Computed values

When AlN (P63mc) at ambient pressure is measured, the electron mobility is 426 cm²/(V s) and the hole mobility is 14 cm²/(V s) (298 K). Within PBEsol on HSE06 bands + SOC, aluminium nitride (space group F-43m) (external pressure of 16 GPa) is found to have a spherically averaged electron mobility μ_n (300 K) of 528.9 cm²/Vs and a μ_h (300 K, directional average) of 23.08 cm²/Vs.

TiSi2C3 (space group I-4m2) (uniaxially strained by -0.75% along [001]) was studied in PBEsol on HSE06 bands + SOC, where its spherically averaged electron mobility μ_n (300 K) equals 95.51 cm²/Vs, its electron mobility along the stress direction at 300 K equals 26.05 cm²/Vs and its mean transverse electron mobility (⊥ to the loading axis, 300 K) equals 130.2 cm²/Vs.